Calculated properties

- YZrCo4 in F-43m, no. 216: r²SCAN mean atomic volume 15 Å³/atom
- B2 PdCu in Pm-3m: r²SCAN bare intraband plasma frequency ħω_p 6.04 eV, plasmonic FOM (−Re ε/Im ε) at 633 nm 0.39, solar energy absorption of an opaque layer 36 %, visible light transmission (VLT) through a 10 nm film 25 %, ⟨ε2^inter⟩ (800–2500 nm) 23
- CuGaF6 in R-3: r²SCAN mean atomic volume 11 Å³/atom
- Tl2CeI4Br2 in C2/m, no. 12: r2SCAN+rVV10 ΔEf -1.2 eV per atom
- Rh8Ir in I4/mmm: r²SCAN ρ × λ (worst axis) 4.43 ×10⁻¹⁶ Ω m²
- KCoTeO6 in P312: r2SCAN+U magnitude of the spin contribution to the cobalt magnetic moment in the presence of SOC 1.60 Bohr magnetons, net μ_spin (SOC) 2.00 μB per formula unit
- BaLaRh in R-3m, no. 166: r2SCAN+rVV10 ρ × λ (worst axis) 46.0 ×10⁻¹⁶ Ω m²
- ZrPdCuAl in P-3m1: r²SCAN ε1 at 633 nm 6.5, ε2 at 633 nm 19
- Ba3U2O7 in C2: r2SCAN+U electron density-of-states effective mass 0.91 m₀, Nc at 300 K 2.2e+19 cm^-3, CB1–CB2 separation within the CBM spin channel 0.01 eV, energy separation to the opposite-spin conduction band minimum 0.02 eV, effective hole mass 2.8 m₀, density-of-states mass md* for holes 2.4 m₀
- La2ScVO6 in P2_1/c, no. 14: r2SCAN+U ⟨q_Bader⟩(La) 2.13 e, ⟨q_Bader⟩(Sc) 2.05 e, ⟨q_Bader⟩(V) 1.94 e, ⟨q_Bader⟩(O) -1.38 e
- Te3Se in P4/mmm, no. 123: r2SCAN+rVV10 volume-specific absorption cross-section σ_abs/V of a small sphere in H₂O (400–700 nm) 1.7 μm²/μm³, volume-specific absorption cross-section σ_abs/V of a small sphere in H₂O (700–1350 nm) 0.31 μm²/μm³
- CdRh2S4 in Fd-3m, no. 227: r²SCAN E(VB) − E(VB−1) 0.00 eV